At the RPBE-D3//r²SCAN+rVV10 level, EtCOOH adsorbed on bare Si(100), with buckled dimers (p(2×2)) (molecularly adsorbed at 0.85 per nm²) (remark: the same calculation in r2SCAN+rVV10 missed its lab check) shows an adsorption energy (negative if bound) of -1.10 eV.

At the RPBE-D3//r²SCAN+rVV10 level, HfCl4 adsorption on fluorinated bixbyite Y2O3(111), F coverage 9.3 nm⁻² (molecularly adsorbed at 0.52 per nm²) (remark: not checked against measurements; one of several forms of this termination) shows an adsorption energy (negative if bound) of -1.84 eV.

At the rev-vdW-DF2 level, ZnMe2 adsorbed on bare NiAl(110) (molecularly adsorbed at 1.08 per nm²) (remark: the same calculation in r2SCAN+rVV10 missed its lab check; at best metastable, as a reacted form is lower in r2SCAN+rVV10) shows an adsorption energy (negative if bound) of -0.36 eV.

According to RPBE//rev-vdW-DF2, SiHI3(ads) on NiSi(111) with Ni/Si termination (remark: the same calculation in rev-vdW-DF2 missed its lab check) has an adsorption energy (negative if bound) of 0.27 eV and a formation energy (against HI(g), SiH4(g) and H2(g)) of -1.54 eV.

According to HSE06-D3//r²SCAN+rVV10, Ti(OiPr)4 adsorbed on bare monoclinic ZrO2(-111) (coverage 0.56 per nm², intact) (remark: not checked against measurements; at best metastable, as a reacted form is lower in r2SCAN+rVV10) has an adsorption energy (negative if bound) of -4.03 eV.

At the ωB97M-V//r²SCAN+rVV10 level, SiH2(NEt2)2 adsorbed on α-cristobalite SiO2(101) with 2.4 OSiMe3 and 2.4 OH per nm² (molecularly adsorbed at 0.61 per nm²) (remark: not checked against measurements; one of several forms of this termination) shows an adsorption energy (negative if bound) of -0.77 eV.

At the ωB97M-V//r²SCAN+rVV10 level, TeEt2 adsorbed on hydroxylated α-Al2O3(0001), with 15.3 bridging OH per nm² (coverage 0.73 per nm², intact) (remark: not checked against measurements) shows an adsorption energy (negative if bound) of -0.73 eV.

At the RPBE//rev-vdW-DF2 level, SiF3CH3 adsorbate on Ru/Si-terminated RuSi(110) in the CsCl structure (remark: the same calculation in rev-vdW-DF2 missed its lab check) shows an adsorption energy (negative if bound) of 0.14 eV and a formation energy (against CH4(g), SiH4(g), HF(g) and H2(g)) of -3.24 eV.